DFT results

r²SCAN+rVV10 with HSE06 band edges run on 2H-molybdenum disulfide, Ce on the Mo site (remark: not checked against measurements) finished: lowest stable charge state = -2 e
DD-RSH-CAM run on gallium arsenide (GaAs), Cr at an interstitial site (remark: a lower state may be missing; a further charge may be stable; this method missed its lab check) finished: lowest stable charge state = 0.00 e
DD-RSH-CAM run on monoclinic As2Se3 (P21/c), B on As's site, on the 4e site with 3 Se neighbours at a mean 2.42 Å (remark: a further charge may be stable; a charge may not be stable; a lower state may be missing) finished: lowest stable charge state = -2 e
r²SCAN+rVV10 with HSE06 band edges run on CdI2-type hafnium disulfide, As at an interstitial site (remark: a lower state may be missing; a further charge may be stable) finished: lowest stable charge state = -1 e
DFT-HSE06 run on hafnon (hafnium silicate), Ru at an interstitial site (remark: a lower state may be missing; the carriers may be the host's own; a charge may not be stable; this method missed its lab check) finished: lowest stable charge state = -4 e
DFT-HSE06 run on rutile tin dioxide (P42/mnm, no. 136), Au at an interstitial site (remark: a lower state may be missing; a further charge may be stable; this method missed its lab check) finished: lowest stable charge state = 0.00 e
DD-RSH-CAM run on hexagonal lanthanum oxide (P-3m1, no. 164), Rh on the La site (remark: a further charge may be stable) finished: lowest stable charge state = -4 e
DFT-HSE06 run on ferroelectric orthorhombic hafnium oxide, B on the Hf site (remark: not checked against measurements) finished: lowest stable charge state = -1 e
r²SCAN+rVV10 with HSE06 band edges run on gallium antimonide (GaSb), Mo on the Ga site (remark: a charge may not be stable) finished: lowest stable charge state = -1 e
DD-RSH-CAM run on Si2ON2 (Cmc21), Cd on Si's site (remark: a further charge may be stable) finished: lowest stable charge state = -4 e
DD-RSH-CAM run on indium gallium zinc oxide (ZnInGaO4) (R3m, no. 160), B on the Ga site finished: lowest stable charge state = 0.00 e
DFT-HSE06 run on rhombohedral aluminum fluoride, N at an interstitial site (remark: a lower state may be missing; the guest may have taken a host atom's site; a further charge may be stable; this method missed its lab check) finished: lowest stable charge state = -3 e
DD-RSH-CAM run on trigonal Te (P3121), interstitial C (remark: a lower state may be missing; this method missed its lab check) finished: lowest stable charge state = -1 e
DD-RSH-CAM run on anatase (titanium dioxide), Ar at an interstitial site (remark: the carriers may be the host's own; a lower state may be missing; this method missed its lab check) finished: lowest stable charge state = 0.00 e
r²SCAN with HSE06 band edges run on ordered Sc0.125Al0.875N (Cm, no. 8), Ta on the Al site, an ordered alloy, on the 2a site with 4 N neighbours at a mean 1.91 Å (remark: a charge may not be stable) finished: lowest stable charge state = -2 e
r²SCAN with HSE06 band edges run on B-tantalum pentoxide, Pt at an interstitial site (remark: a lower state may be missing; a further charge may be stable) finished: lowest stable charge state = 0.00 e
r²SCAN with HSE06 band edges run on zinc-blende Ge0.5Si0.5 (F-43m, no. 216), Pd on the Ge site (remark: a further charge may be stable; a charge may not be stable) finished: lowest stable charge state = -2 e
DFT-HSE06 run on magnesium aluminate spinel, N on the O site (remark: not checked against measurements) finished: lowest stable charge state = -1 e
DD-RSH-CAM run on germanium (Ge), substitutional Se (remark: a further charge may be stable; this method missed its lab check) finished: lowest stable charge state = 0.00 e
r²SCAN with HSE06 band edges run on Al3YN4 (Cm, no. 8), Ni on the Y site, an ordered alloy (remark: this method missed its lab check) finished: lowest stable charge state = -1 e
r²SCAN with HSE06 band edges run on ZrO2 (P42/nmc), Ga on Zr's site (remark: a charge may not be stable; this method missed its lab check) finished: lowest stable charge state = -3 e
DFT-HSE06 run on CuAu-ordered GaAlAs2 (P-4m2), Cr on Ga's site, an ordered alloy (remark: a charge may not be stable; this method missed its lab check) finished: lowest stable charge state = -2 e
DD-RSH-CAM run on ferroelectric lithium tantalate, Mo at an interstitial site (remark: a lower state may be missing; a further charge may be stable; this method missed its lab check) finished: lowest stable charge state = 0.00 e
r²SCAN+rVV10 with HSE06 band edges run on ZnTe (F-43m), Ni on Zn's site (remark: a charge may not be stable; this method missed its lab check) finished: lowest stable charge state = -2 e
r²SCAN with HSE06 band edges run on cubic yttrium oxide (Ia-3, no. 206), Ag at an interstitial site (remark: a lower state may be missing; the guest may have taken a host atom's site; the carriers may be the host's own; a further charge may be stable) finished: lowest stable charge state = -1 e
DD-RSH-CAM run on ordered Hf0.5Zr0.5O2 (Cmmm, no. 65), C on the Hf site (remark: a further charge may be stable) finished: lowest stable charge state = -2 e
DFT-HSE06 run on Al7BN8 (Cm, no. 8), As at an interstitial site, an ordered alloy (remark: a lower state may be missing; a charge may not be stable; a further charge may be stable; the carriers may be the host's own; this method missed its lab check) finished: lowest stable charge state = -3 e
DFT-HSE06 run on trigonal yttrium oxyfluoride, Cu at an interstitial site (remark: a lower state may be missing; this method missed its lab check) finished: lowest stable charge state = -1 e
r²SCAN with HSE06 band edges run on alpha-silicon nitride, Au at an interstitial site (remark: a lower state may be missing; a charge may not be stable; a further charge may be stable; the carriers may be the host's own) finished: lowest stable charge state = -5 e
r²SCAN+rVV10 with HSE06 band edges run on tungstenite (tungsten disulfide) (P63/mmc, no. 194), K on the W site (remark: a charge may not be stable; a lower state may be missing) finished: lowest stable charge state = -3 e
DFT-HSE06 run on zinc-blende AlAs (F-43m), Nb on Al's site finished: lowest stable charge state = 0.00 e
r²SCAN with HSE06 band edges run on tetragonal BaTiO3 (P4mm), Ru on Ba's site (remark: the perfect host is probably unstable at 0 K; a charge may not be stable; a further charge may be stable) finished: lowest stable charge state = -2 e